copper (space group Fm-3m), Co_Cu + O_i defect complex, 108-site supercell, 3.14 Å apart, sharing 3 host neighbours, O beside 6 Cu by r2SCAN (remark: not checked against measurements; a lower filling of the d orbitals may be missing) → E_bind (> 0 attractive, < 0 repulsive) -0.054 eV
aluminium (space group Fm-3m), interstitial-substitutional O-S pair, with S replacing Al and displaced from the ideal lattice site,, 108-site supercell, 4.99 Å apart, sharing no host neighbours, O beside 4 Al, S beside 5 Al by RPBE on rescaled r²SCAN geometries (remark: not checked against measurements; may include binding to the vacancy beside S; may not be converged with the k-mesh) → E_bind (> 0 attractive, < 0 repulsive) 0.056 eV
elemental ruthenium (space group P6_3/mmc), Ti on one Ru site paired with F displaced from the center of a second, vacant Ru site, 96-site supercell, 3.58 Å apart, on lattice sites 4.27 Å apart, sharing 3 host neighbours, F beside 3 Ru by r2SCAN (remark: this method missed its lab check on indium's pairs in Cu and Ag; may include binding to the vacancy beside F; the interaction reaches far, so further shells and periodic images may matter) → E_bind (> 0 attractive, < 0 repulsive) -0.164 eV
Mo (space group Im-3m), W-O pair (W on Mo's site and interstitial O), 108-site supercell, 1.94 Å apart, sharing no host neighbours, O beside 4 Mo by r2SCAN (remark: not checked against measurements) → E_bind (> 0 attractive, < 0 repulsive) -0.185 eV
elemental rhodium (space group Fm-3m), complex formed by two interstitial nitrogen atoms, 108-site supercell, 4.66 Å apart, sharing no host neighbours, each N beside 6 Rh by RPBE on rescaled r²SCAN geometries (remark: not checked against measurements) → E_bind (> 0 attractive, < 0 repulsive) -0.012 eV
NiSi (space group Pnma), Al-Al pair (Al on Si's site), MnP type structure, 96-site supercell, 2.72 Å apart, on lattice sites 2.65 Å apart, sharing 2 host neighbours by PBEsol on rescaled r²SCAN geometries (remark: not checked against measurements) → E_bind (> 0 attractive, < 0 repulsive) -0.052 eV
one Hf atom on suspended single-layer 1H-MoSe2 with two adjacent Se2 double vacancies, each an empty column by r²SCAN+rVV10 (remark: this method missed its lab check; at its deepest site the atom has taken the place of one Mo, which it pushed off) → E_ads at the most favorable site, referenced to the isolated atom, positive for binding 7.18 eV, most favourable site energy per Hf atom relative to bulk Hf -0.50 eV, energy change from an adatom on the pristine sheet to the most stable site -4.87 eV
iridium (space group Fm-3m), Mn_Ir + C_i defect complex, 108-site supercell, 4.32 Å apart, sharing 1 host neighbour, C beside 6 Ir by r2SCAN (remark: not checked against measurements; the functionals find different magnetic states) → E_bind (> 0 attractive, < 0 repulsive) 0.062 eV